adsorbed Cu monomer on Ta(110) stretched biaxially by 3% / r²SCAN+rVV10 (remark: the program warned about an electronic state) / shortest interatomic distance to Ta at the equilibrium adsorption site (lowest in energy): 2.56 Å / vertical distance above the outermost atom of the clean surface, at the minimum-energy site: 1.84 Å / atoms-in-molecules (AIM) charge at the lowest-energy site: -0.48 e / absolute Hirshfeld spin moment of the adatom at its most stable site: 0.00 μ_B